Relaxed structures from a DFT study of the reaction B(C2H5)3(g) + H* → B(C2H5)2* + C2H6(g) (exchange with a surface group; the molecule's C atom bonds to the surface group's H atom, and the rest of the molecule stays on the surface) at a surface In atom on H-covered InN(0001)

They can include metastable forms and reference structures, such as a clean host or a free molecule. Learned potentials proposed many of the starting structures, and made any amorphous part.

A slab (B4C6F9H33In48N48), relaxed in r2SCAN+rVV10 with the first 45 atoms held:
148
Lattice="12.2549 0 0 -6.1275 10.6131 0 0 0 30" pbc="T T F"
F 3.507 1.156 6
F 9.5 2.459 6
F -0.753 3.46 6
F -2.62 4.693 6
F 3.373 5.997 6
F 5.375 6.998 6
F 3.507 8.231 6
F -2.754 9.535 6
F -0.753 10.536 6
B 4.085 0 6.457
B -2.042 3.538 6.457
B 4.085 7.075 6.457
H 10.213 0 6.987
H 1.021 1.769 6.987
H 7.149 1.769 6.987
H 4.085 3.538 6.987
H 1.021 5.307 6.987
H 7.149 5.307 6.987
H -2.043 7.075 6.987
H -5.106 8.844 6.987
H 1.021 8.844 6.987
N 4.085 0 7.997
N 10.213 0 7.997
N 1.021 1.769 7.997
N 7.149 1.769 7.997
N -2.042 3.538 7.997
N 4.085 3.538 7.997
N 1.021 5.307 7.997
N 7.149 5.307 7.997
N -2.043 7.075 7.997
N 4.085 7.075 7.997
N -5.106 8.844 7.997
N 1.021 8.844 7.997
In 2.042 0 8.685
In 8.17 0 8.685
In -1.021 1.769 8.685
In 5.106 1.769 8.685
In 2.042 3.538 8.685
In 8.17 3.538 8.685
In -1.021 5.307 8.685
In 5.106 5.307 8.685
In -4.085 7.075 8.685
In 2.042 7.075 8.685
In -1.021 8.844 8.685
In 5.106 8.844 8.685
N 2.037 0.001 10.848
N -1.017 1.76 10.848
N 5.104 1.774 10.849
N 2.044 3.539 10.829
N 8.165 3.536 10.846
N -1.017 5.309 10.846
N 5.106 5.301 10.846
N -4.089 7.081 10.826
N 2.038 7.075 10.844
N -1.016 8.846 10.845
N 5.106 8.848 10.841
N 2.046 10.612 10.827
In 7.148 1.763 11.543
In 10.213 3.534 11.547
In 7.149 5.31 11.542
In -2.045 7.079 11.534
In 4.085 7.077 11.549
In 4.083 0 11.557
In 1.025 1.774 11.552
In 4.082 3.54 11.558
In 1.026 5.306 11.552
In 1.026 8.845 11.551
In 7.142 8.846 11.551
In 4.084 10.608 11.556
N 1.03 1.787 13.702
N 7.151 1.752 13.69
N 4.074 3.544 13.712
N 10.212 3.53 13.728
N 1.031 5.302 13.701
N 7.157 5.321 13.687
N -2.052 7.084 13.675
N 4.085 7.076 13.72
N 7.136 8.844 13.698
N 1.035 8.851 13.697
N -2.047 10.611 13.744
N 4.077 10.599 13.704
In 2.003 0 14.4
In 11.248 1.733 14.389
In 5.122 1.793 14.389
In 8.135 3.535 14.374
In -1.014 5.337 14.368
In 5.125 5.3 14.394
In -4.081 7.089 14.43
In 2.029 7.078 14.414
In -0.998 8.814 14.39
In 5.108 8.851 14.434
In 2.038 3.545 14.465
In 2.044 10.611 14.458
N 8.131 3.523 16.539
N -1.033 5.342 16.527
N -4.077 7.105 16.543
N 1.997 0.01 16.573
N 8.17 0.002 16.58
N 11.252 1.731 16.559
N 5.126 1.787 16.572
N 2.041 3.555 16.609
N 5.152 5.284 16.554
N 2.017 7.075 16.569
N -0.995 8.812 16.558
N 5.109 8.85 16.601
In 10.209 3.533 16.876
In -2.05 10.598 16.899
In 4.084 7.05 17.07
In 4.089 3.55 17.307
In 7.17 1.749 17.408
In 1.021 1.789 17.417
In 0.989 5.315 17.384
In 7.195 5.335 17.356
In -2.072 7.079 17.394
In 7.155 8.823 17.41
In 1.037 8.859 17.405
In 4.062 10.608 17.412
H 3.241 5.973 18.929
H 10.221 0.017 19.143
H 0.951 1.771 19.142
H 7.114 1.831 19.135
H 4.249 3.62 19.112
H 0.785 5.406 19.096
H 7.363 5.381 19.072
H -2.023 7.096 19.121
H 1.008 8.839 19.135
H -5.101 8.861 19.142
H 4.967 6.347 19.38
C 3.981 6.014 19.757
H 1.924 3.97 20.257
B 4.119 4.473 20.32
H 3.431 8.048 20.392
H 3.24 1.752 20.491
H 6.367 4.351 20.455
C 3.439 7.024 20.773
C 2.781 3.835 20.925
C 5.49 4.07 21.042
H 2.416 6.766 21.05
H 5.543 2.982 21.153
C 2.892 2.367 21.331
H 1.936 1.953 21.656
H 4.041 7.016 21.682
H 2.524 4.427 21.817
H 3.609 2.228 22.143
C 5.617 4.709 22.435
H 5.746 5.791 22.366
H 6.482 4.316 22.974
H 4.733 4.523 23.05

A slab (B4C6F9H33In48N48), relaxed in r2SCAN+rVV10 with the first 45 atoms held:
148
Lattice="12.2549 0 0 -6.1275 10.6131 0 0 0 30" pbc="T T F"
F 3.507 1.156 6
F 9.5 2.459 6
F -0.753 3.46 6
F -2.62 4.693 6
F 3.373 5.997 6
F 5.375 6.998 6
F 3.507 8.231 6
F -2.754 9.535 6
F -0.753 10.536 6
B 4.085 0 6.457
B -2.042 3.538 6.457
B 4.085 7.075 6.457
H 10.213 0 6.987
H 1.021 1.769 6.987
H 7.149 1.769 6.987
H 4.085 3.538 6.987
H 1.021 5.307 6.987
H 7.149 5.307 6.987
H -2.043 7.075 6.987
H -5.106 8.844 6.987
H 1.021 8.844 6.987
N 4.085 0 7.997
N 10.213 0 7.997
N 1.021 1.769 7.997
N 7.149 1.769 7.997
N -2.042 3.538 7.997
N 4.085 3.538 7.997
N 1.021 5.307 7.997
N 7.149 5.307 7.997
N -2.043 7.075 7.997
N 4.085 7.075 7.997
N -5.106 8.844 7.997
N 1.021 8.844 7.997
In 2.042 0 8.685
In 8.17 0 8.685
In -1.021 1.769 8.685
In 5.106 1.769 8.685
In 2.042 3.538 8.685
In 8.17 3.538 8.685
In -1.021 5.307 8.685
In 5.106 5.307 8.685
In -4.085 7.075 8.685
In 2.042 7.075 8.685
In -1.021 8.844 8.685
In 5.106 8.844 8.685
N 2.039 0 10.848
N 8.172 -0.001 10.828
N 5.105 1.773 10.848
N 11.237 1.76 10.847
N 2.044 3.539 10.828
N 8.165 3.535 10.846
N -1.019 5.309 10.846
N 5.107 5.301 10.845
N -4.089 7.08 10.826
N 2.038 7.076 10.843
N -1.016 8.847 10.846
N 5.106 8.849 10.842
In 1.024 1.772 11.548
In 7.147 1.763 11.546
In 10.213 3.533 11.549
In 1.025 5.307 11.549
In 7.149 5.309 11.543
In -2.045 7.08 11.535
In 4.085 7.077 11.549
In 4.084 0.001 11.559
In 4.083 3.54 11.555
In 1.026 8.845 11.551
In 7.142 8.846 11.551
In 4.084 10.609 11.557
N 4.083 0.001 13.748
N 1.029 1.782 13.697
N 7.148 1.752 13.695
N 4.074 3.544 13.708
N 10.214 3.529 13.731
N 1.029 5.304 13.696
N 7.157 5.32 13.688
N -2.052 7.085 13.677
N 4.087 7.075 13.72
N 1.035 8.85 13.697
N 7.136 8.842 13.696
N 4.077 10.602 13.705
In 11.251 1.733 14.394
In 5.12 1.798 14.398
In 8.136 3.535 14.376
In -1.013 5.338 14.369
In 5.125 5.299 14.397
In -4.082 7.088 14.431
In 2.03 7.076 14.413
In -0.997 8.814 14.392
In 5.108 8.851 14.433
In -4.125 10.611 14.398
In 2.035 3.544 14.451
In 2.044 10.61 14.458
N 8.133 3.521 16.542
N -1.033 5.345 16.529
N -4.077 7.102 16.545
N 1.998 0.004 16.569
N 8.17 -0.001 16.581
N -0.996 1.732 16.567
N 5.117 1.798 16.587
N 2.031 3.551 16.586
N 5.152 5.281 16.556
N 2.02 7.072 16.567
N -0.994 8.813 16.561
N 5.109 8.853 16.599
In 10.212 3.534 16.879
In -2.05 10.6 16.897
In 4.087 7.051 17.072
In 4.069 3.561 17.317
In 7.17 1.747 17.406
In 1.031 1.789 17.416
In 0.993 5.308 17.376
In 7.195 5.332 17.359
In -2.073 7.08 17.396
In 7.155 8.821 17.408
In 1.04 8.855 17.405
In 4.064 10.608 17.411
H 3.242 6.085 18.977
H 10.228 0.032 19.143
H 1.05 1.773 19.146
H 7.122 1.806 19.135
H 4.06 3.721 19.124
H 0.814 5.369 19.092
H 7.367 5.375 19.075
H -2.029 7.092 19.124
H 1.018 8.827 19.136
H -5.107 8.852 19.14
H 5.024 6.388 19.28
C 4.049 6.135 19.739
H 6.247 3.877 20.162
H 3.645 8.224 20.293
B 4.132 4.616 20.366
H 1.895 4.514 20.691
C 3.646 7.225 20.737
H 2.726 3.006 20.982
C 5.54 4.129 20.956
C 2.812 4.091 21.111
H 2.642 7.033 21.117
H 6.457 6.08 21.302
H 5.396 3.199 21.52
H 4.332 7.244 21.584
C 6.223 5.168 21.858
H 7.166 4.788 22.257
C 2.852 4.373 22.623
H 5.595 5.45 22.706
H 2.92 5.441 22.841
H 3.71 3.89 23.094
H 1.953 3.996 23.115

A slab (B4C6F9H33In48N48), relaxed in r2SCAN+rVV10 with the first 45 atoms held:
148
Lattice="12.2549 0 0 -6.1275 10.6131 0 0 0 30" pbc="T T F"
F 3.507 1.156 6
F 9.5 2.459 6
F -0.753 3.46 6
F -2.62 4.693 6
F 3.373 5.997 6
F 5.375 6.998 6
F 3.507 8.231 6
F -2.754 9.535 6
F -0.753 10.536 6
B 4.085 0 6.457
B -2.042 3.538 6.457
B 4.085 7.075 6.457
H 10.213 0 6.987
H 1.021 1.769 6.987
H 7.149 1.769 6.987
H 4.085 3.538 6.987
H 1.021 5.307 6.987
H 7.149 5.307 6.987
H -2.043 7.075 6.987
H -5.106 8.844 6.987
H 1.021 8.844 6.987
N 4.085 0 7.997
N 10.213 0 7.997
N 1.021 1.769 7.997
N 7.149 1.769 7.997
N -2.042 3.538 7.997
N 4.085 3.538 7.997
N 1.021 5.307 7.997
N 7.149 5.307 7.997
N -2.043 7.075 7.997
N 4.085 7.075 7.997
N -5.106 8.844 7.997
N 1.021 8.844 7.997
In 2.042 0 8.685
In 8.17 0 8.685
In -1.021 1.769 8.685
In 5.106 1.769 8.685
In 2.042 3.538 8.685
In 8.17 3.538 8.685
In -1.021 5.307 8.685
In 5.106 5.307 8.685
In -4.085 7.075 8.685
In 2.042 7.075 8.685
In -1.021 8.844 8.685
In 5.106 8.844 8.685
N 2.038 -0.001 10.845
N -1.018 1.765 10.847
N 5.107 1.772 10.845
N 2.043 3.537 10.827
N 8.166 3.537 10.847
N -1.019 5.31 10.847
N 5.106 5.303 10.847
N -4.084 7.076 10.826
N 2.039 7.075 10.847
N -1.02 8.84 10.845
N 5.108 8.845 10.847
N 2.041 10.612 10.826
In 1.024 1.77 11.55
In 7.148 1.766 11.547
In 1.024 5.303 11.548
In 7.149 5.31 11.544
In -2.044 7.077 11.549
In -5.104 8.843 11.549
In 1.021 8.846 11.549
In 4.082 10.612 11.544
In 4.085 -0.001 11.552
In -2.042 3.538 11.553
In 4.083 3.535 11.551
In 4.084 7.075 11.557
N 4.084 -0.001 13.729
N 1.03 1.777 13.696
N 7.152 1.757 13.693
N -2.04 3.539 13.737
N 4.076 3.532 13.698
N 1.03 5.295 13.695
N 7.153 5.32 13.69
N -2.053 7.077 13.696
N 4.084 7.074 13.743
N -5.098 8.836 13.695
N 1.022 8.854 13.695
N 4.072 10.611 13.69
In 2.018 -0.001 14.405
In -1.004 1.738 14.386
In 5.12 1.785 14.404
In 8.136 3.539 14.382
In -1.003 5.337 14.391
In 5.122 5.274 14.393
In 2.006 7.077 14.395
In -1.011 8.823 14.403
In 5.125 8.874 14.391
In 2.042 10.612 14.45
In 2.045 3.536 14.456
In -4.085 7.076 14.454
N 8.133 3.547 16.548
N 11.246 1.733 16.555
N 5.127 1.789 16.567
N 2.047 3.535 16.581
N -0.996 5.336 16.563
N 5.125 5.273 16.565
N -4.085 7.074 16.577
N 2.002 7.076 16.568
N -1.008 8.811 16.565
N 5.124 8.877 16.561
N -4.121 10.612 16.566
N 2.042 10.61 16.573
In -2.043 3.537 16.883
In 4.084 7.076 16.889
In -2.045 10.607 16.978
In 1.026 1.782 17.392
In 7.165 1.755 17.384
In 4.072 3.531 17.396
In 1.036 5.284 17.407
In 7.162 5.325 17.403
In -2.062 7.072 17.397
In -5.096 8.827 17.399
In 1.025 8.865 17.399
In 4.06 10.612 17.401
H 3.679 0.877 19.136
H 0.961 1.76 19.123
H 7.217 1.849 19.113
H 4.143 3.504 19.133
H 1.022 5.322 19.139
H 7.131 5.27 19.134
H -2.022 7.064 19.13
H 7.118 8.844 19.132
H 0.987 8.852 19.133
H 4.105 10.608 19.132
H -1.894 9.757 19.364
C 3.88 0.064 19.858
H -3.228 10.439 20.276
H 5.894 0.59 20.457
C 4.888 0.565 20.887
H 2.445 2.19 20.92
H 6.267 3.138 21.254
B 4.559 1.942 21.594
H -1.167 10.434 21.696
C 3.069 2.387 21.797
H 2.971 3.451 22.024
C 5.777 2.747 22.164
H 6.529 2.054 22.567
H 4.862 4.648 22.693
H 2.536 0.495 22.776
C 2.512 1.568 22.984
C 5.516 3.894 23.136
H 1.476 1.838 23.196
H 6.439 4.395 23.433
H 3.089 1.736 23.896
H 5.029 3.541 24.049
